compound & symmetry & method & average volume per atom [Å³ per atom] \\
\hline
Na$_3$GaTe$_4$ & No. 121 & PBEsol & 36.0 \\